low-density non-crystalline InGaZnO4 (mass density 5.53 g/cm³), In atom (bonded to 5 O; 3.53 Å from the defect) at interstitial H (charge -1; as H on metal; nearest metals Ga at 1.6 Å, Zn at 1.7 Å, Ga at 3.1 Å, Ga at 3.1 Å and Ga at 3.1 Å); LAK on r2SCAN geometries (remark: such values missed their lab check, which had only other elements; a learned potential made the glass; usually not the lowest form at this charge); ¹¹⁵In NMR quadrupolar coupling parameter C_Q: 161 MHz
gas-phase dissociative electron attachment e⁻ + P(tBu)Cl2 → PCl2⁻ + tBu; r2SCAN-D4//ωB97X-D3(BJ) (remark: not checked against measurements); thermodynamic energy threshold E_thr at 0 K: 0.97 eV
polar orthorhombic (Pca21) HfO2 with Be on 3.12% of the cation sites and compensating vacancies on 1.56% of the O sites, fully relaxed, one Hf31BeO63 special quasirandom structure (SQS), single-domain, x_1 along the long axis and x_3 along P, with P referenced to fluorite; r2SCAN+rVV10 (remark: not checked against measurements); piezoelectric charge constant d33: -3.0 pm/V; piezoelectric charge constant d31: -2.5 pm/V; piezoelectric charge constant d32: -1.9 pm/V; piezoelectric charge constant d15: -2.0 pm/V; piezoelectric charge constant d24: 5.9 pm/V; effective piezoelectric coefficient d33,f of a clamped film along c: -4.35 pm/V
disordered RuO2 layer on Ru(0001), with 3.8 OH per nm² (a model of ruthenium's native oxide), HfCl4 adsorbed, 1.57 nm² cell; transition-state theory on rev-vdW-DF2//r2SCAN+rVV10 (remark: not checked against measurements; includes a change of the surface's moments; its electronic state is in doubt; one patch of a glass that a learned potential made); Arrhenius activation energy of molecular desorption at 250 °C: 1.53 eV; log10 of the molecular desorption rate constant in s⁻¹ at 150 °C: -0.8; log10 of the molecular desorption rate constant in s⁻¹ at 250 °C: 2.7; log10 of the molecular desorption rate constant in s⁻¹ at 350 °C: 5.0; log10 of the molecular desorption rate constant in s⁻¹ at 450 °C: 6.7
a-Ta2O5 (4.7 OH/nm²), MoO2Cl2 adsorbed on a full inhibitor layer of ethanol (bound by EtOH + OH* → C2H5O* + H2O; 4.7 per nm²), less one molecule per cell,, A = 1.27 nm² per cell; optB88-vdW//r2SCAN+rVV10 (remark: not checked against measurements; one patch of a glass that a learned potential made; the slab has a lower form); energy of molecular adsorption, with negative values meaning bound: -1.16 eV
CH2C(CH)CH2* → CH2CCH2* + CH* on Si-terminated tetragonal WSi2(112); RPBE//rev-vdW-DF2 (remark: the barrier may be too low, as DFT didn't follow the whole path); activation energy (Ea) relative to the adsorbed reactant state: 1.55 eV
the gas-phase dissociative electron attachment e⁻ + SnH3 → SnH2 + H⁻; ωB97M-V//ωB97X-D3(BJ) (remark: not checked against measurements); thermodynamic energy threshold E_thr at 0 K: 1.27 eV
RhAl(110) (CsCl structure) capped with a thin layer of melt-quenched Ru, 32×10¹⁸ atoms/m² layer, arithmetic mean of 2 samples, lateral supercell area 100 Å²; r²SCAN (remark: a learned potential made the layer); mean Al-Ru bond length at the interface with the substrate, added-atom bonds only: 2.77 Å; mean Rh-Ru bond length at the interface with the substrate, added-atom bonds only: 2.90 Å
polar orthorhombic ZrO2 with Ti substituting for 18.8% of the cations, fully relaxed, one Zr26Ti6O64 special quasirandom structure (SQS), single-domain, x_1 along the long axis and x_3 along P, with P referenced to fluorite; DFT-LDA (remark: not checked against measurements; uncertain, as one strain is very soft; functionals disagree widely); piezoelectric charge constant d33: -3.7 pm/V
initially bare NiAl(110), after adsorbing 4.3 S per nm², reaction H2S(g) → S(surface) + H2(g), 0.92 nm² cell; RPBE//r2SCAN+rVV10 (remark: r2SCAN+rVV10 missed its lab check); integral reaction energy at this coverage, averaged from zero coverage: -1.18 eV
CpH adsorbed on Si-terminated ZrSi2(021) (axes c < a < b); optB88-vdW//rev-vdW-DF2 (remark: the same calculation in rev-vdW-DF2 missed its lab check on binding energies); Gibbs free energy change on adsorption (harmonic) at 200 °C and 10 Pa: -0.07 eV; Gibbs free energy change on adsorption (harmonic) at 300 °C and 10 Pa: 0.21 eV; Gibbs free energy change on adsorption (harmonic) at 400 °C and 10 Pa: 0.49 eV
theta-Al2O3, Si(Al)-Hf(Al) complex, charge 0, Cs symmetry, atom: the defect's Si, with 4 O as neighbours; r²SCAN; on-site force constant along the stiffest axis (all other atoms fixed): 28.5 eV/Å²; intermediate principal value of the onsite force-constant tensor Φii (all other atoms clamped): 25.5 eV/Å²; self-force constant along the softest principal axis with the rest of the lattice frozen: 25.0 eV/Å²
one chlorine atom introduced into the amorphous Ru50Ta50 structure, neglecting quantum-mechanical tunneling, mean for the set of cells; PBEsol + harmonic transition-state theory on rescaled r2SCAN geometries and vibrations (remark: not checked against measurements; a site's energy may be too low, if the glass itself settled; an unconverged hop may be higher; for H in metallic glasses such barriers are mostly above the measured ones; a learned potential made the glass; may be off by several orders of magnitude); log10 diff. coeff. (m²/s) at 25 °C: -42.7; log10 diff. coeff. (m²/s) at 100 °C: -35.5; log10 diff. coeff. (m²/s) at 400 °C: -22.8
Si(nPr)Cl3 adsorbed on bare α-MoO3(010), coverage 0.77 per nm², intact; HSE06-D3//r2SCAN+rVV10 (remark: not checked against measurements); adsorption energy E_ads (negative = exothermic): -0.52 eV
an O dangling bond (backed by two Hf) with added H near the interface of amorphous HfO2 on monolayer WSe2, 1.6 Å into the amorphous HfO2 from interface 1; r2SCAN+rVV10 (remark: one site in one model; shallow levels aren't counted; a lower structure may be missing); stable net charge for a Fermi energy anywhere between the band edges of the WSe2 monolayer: 0.00 e
CoCl(CO)⁺ + CO + 2e⁻ channel in electron ionization of gas-phase CoCl(CO)2; ωB97M-V//ωB97X-D3(BJ) (remark: not checked against measurements); thermodynamic energy threshold E_thr at 0 K: 9.59 eV
isolated Cu adatom on Rh(111) under 1.5% biaxial compressive strain; GGA-PBEsol; shortest distance to an Rh atom at the most stable adsorption site: 2.47 Å; elevation above the unadsorbed surface's outermost atom at the energetically lowest site: 1.93 Å; net Bader charge at the lowest-energy adsorption site: 0.19 e; magnitude of the adatom's Hirshfeld magnetic moment (spin only) at the lowest-energy site: 0.00 Bohr magnetons; E(hcp) − E(fcc): 0.027 eV
N at the coincidence-lattice interface between Ir(111) and Si-terminated 3C-SiC(111), solute coverage 1 atom per 0.77 nm², 4:3 coincidence cell, 30° rotation, SiC strained 1.9% and 1.9%; GGA-PBEsol (remark: the same calculation in r2SCAN missed its lab check; an idealized interface, with no sites tried inside the SiC; the conductor would break within itself first); ΔW_sep per solute atom (Rice-Wang), solute on the Ir fracture surface, negative for embrittlement: -1.59 eV
N occupying the oxygen site in amorphous 3:1:1 In-Ga-Zn oxide, oxygen position formerly bound to gallium (1.87 Å) and indium (2.18, 2.25, 2.30 Å), electron chemical potential at the CBM, atomic references ½N2 and ½O2; HSE (remark: a learned potential made the glass; not checked against measurements, and a related check on crystals missed; a single hole may be bound too weakly; one site in one model); E_form, charge state 0: 5.01 eV
gas-phase reaction Si(CH3)3(N(CH3)2) + Si(OCH3)(OSiH3)3 → Si(CH3)3(OSi(OSiH3)3) + N(CH3)3, second reactant: a molecular model of a methoxy group; surface modeled: silica; transition-state theory with Eckart tunneling on ωB97M-V//ωB97X-D3(BJ) (remark: not checked against measurements); decadic logarithm of the fraction of reactive collisions in the infinite-pressure limit at 100 °C: -45.0; decadic logarithm of the fraction of reactive collisions in the infinite-pressure limit at 200 °C: -37.3; decadic logarithm of the fraction of reactive collisions in the infinite-pressure limit at 300 °C: -32.3; decadic logarithm of the fraction of reactive collisions in the infinite-pressure limit at 400 °C: -28.7
amine-functionalized monoclinic HfO2(001) with 3.8 NH2/nm² and 3.8 OH/nm², both in bridging sites, after HCl adsorption at 3.8 molecules/nm², reaction HCl(g) → HCl(surface, split or whole), surface area of 1.05 nm² per cell; rev-vdW-DF2//r2SCAN+rVV10 (remark: not checked against measurements; a rebuilt layer, which a real surface needn't reach; the starting surface has a lower form); integral reaction energy at this coverage, averaged from zero coverage: -1.68 eV; coverage-averaged reaction energy, 1.9 nm⁻² → this coverage: -1.48 eV
dimerized Si(100)-(2×1) surface saturated with one H atom per dimer atom, reaction PH3 → PH2* + H* (opening one of the surface's Si-Si bonds), A = 1.18 nm² per cell; ωB97M-V//r2SCAN+rVV10 with a CCSD(T) cluster correction (remark: r2SCAN+rVV10 missed its lab check on barriers); apparent barrier (transition state vs. separated reactants): 1.52 eV
amorphous 2:2:1 indium-gallium-zinc oxide, Zn atom (neighbours O at 1.94, 1.97, 2.00 and 2.00 Å; nearest metal Ga at 3.05 Å; 2.59 Å from the defect) at interstitial H (charge +1; as a hydroxyl; nearest metals Zn at 2.4 Å, In at 2.4 Å, Zn at 2.6 Å, Ga at 2.7 Å and Zn at 2.9 Å); r²SCAN (remark: not checked against measurements; a learned potential made the glass; without the cell's charged background, about 0.2 eV higher per unit of positive charge; with the core hole its sign may differ); initial-state Zn 1s core-level shift (CLS) from the mean Zn binding energy in the defect-free film: 0.25 eV; initial-state chemical shift of the Zn 1s XPS binding energy from the same atom's defect-free value: 0.32 eV
SiHN(CH3)2 adsorbed on Mo(111); RPBE//rev-vdW-DF2 (remark: the same calculation in rev-vdW-DF2 missed its lab check); formation energy w.r.t. CH4(g) + NH3(g) + SiH4(g) + H2(g): 0.16 eV